At the PBEsol ΔSCF on r²SCAN+rVV10 geometries level, an O atom (bonded to H and C; donating an H bond to O) of intact adsorbed hexafluoroacetylacetone (enol) on amorphous Al2O3 surface with OH at an areal density of 7.2 nm⁻² (adsorbed at a surface density of 0.90 × 10¹⁴ per cm²) (remark: its lab check passed, but had no case like this; one small patch, and a learned potential made the glass; the surface is metastable, as it has a lower form) shows a core-level O 1s binding energy (from the vacuum level of the adsorbate-free surface, calibrated to one measured line) of 538.76 eV and a core-level O 1s binding-energy shift (relative to the substrate's own line) of 2.72 eV.

At the HSE06 ΔSCF on r²SCAN+rVV10 geometries level, the fluorinated (-111) face of monoclinic-phase HfO2 carrying 18.3 fluorine atoms per square nanometer (remark: its lab check passed, but had no case like this; the surface is metastable, as it has a lower form) shows a core-level O 1s binding energy (interior line, about 5 Å deep, from the vacuum level, calibrated to one measured line) of 537.95 eV.

According to r²SCAN ΔSCF on r²SCAN+rVV10 geometries, a surface O atom (bonded to Si, and to Hf of the adsorbate; 0.2 Å above the adsorbate-free surface's top heavy atom) beside reacted Hf(NEt2)4 (turned into C16H41HfN4 (with H from the slab, on O)) on α-cristobalite SiO2(101) with 4.9 Q³ silanols/nm² (adsorbed at a surface density of 0.61 × 10¹⁴ per cm²) (remark: its lab check passed, but had no case like this; other products may be lower) has a core-level O 1s binding energy (from the vacuum level of the adsorbate-free surface, calibrated to one measured line) of 535.45 eV, a core-level O 1s binding-energy shift (relative to the substrate's own line) of -2.52 eV, an initial-state part of the O 1s shift (relative to the substrate's own line) of -1.78 eV and a final-state (screening) part of the O 1s shift (relative to the substrate's own line) of -0.74 eV.